At the DFT (LDA) level, the Co-Sn compound CoSn$_{4}$ (Ccce) (remark: doubtful: it includes the strain energy of another functional's geometry) shows a formation energy of -0.12 eV/atom.

According to BLYP, the strontium scandium oxide SrSc$_{2}$O$_{4}$ (Cmcm) (remark: doubtful: it includes the strain energy of another functional's geometry) has a formation energy of -3.48 eV/atom.

At the DFT-PBEsol level, Ga$_{3}$AlAsSb$_{2}$P (Pm) shows a formation energy of -0.24 eV/atom.

At the r2SCAN+rVV10 level, SnHfSi$_{2}$O$_{8}$ (Cmmm) shows a formation energy of -2.75 eV/atom.

At the MACE-MPA-0 (machine-learned potential) level, the Cr-Ni-Ag compound CrNi$_{2}$Ag (P4/mmm) shows a formation energy of 0.17 eV/atom.

At the MACE-MPA-0 (machine-learned potential) level, Sr$_{4}$SiGeO$_{8}$ (F222) shows a formation energy of -2.91 eV/atom.

According to DFT-PBEsol, MoSi$_{2}$C$_{3}$ (I-4m2) has a formation energy of 0.22 eV/atom.

According to PET-OMAD-S+D3(BJ) (machine-learned potential), Ag$_{2}$HgGeSe$_{3}$Te (Cm) has a formation energy of -0.06 eV/atom.